Calculated properties

| Crystal | Symmetry | Method | Result |
|---|---|---|---|
| Mg3Pd2In | P4/mmm | rVV10 | density of states within about 0.2 eV of the Fermi level 0.346 states/eV per atom |
| strontium hafnate | Cmcm | optB88-vdW | volume 14 Å³/atom |